Computed values

1. Mn₂LuSi₂ (I4/mmm, No. 139): LDA calculated energy band gap 0.00 eV